Computed values

TPSS predicts that ordered IrIn1.25Ga0.75 in P-43m has a N(E) within ~0.4 eV of E_F of 0.441 states/eV per atom.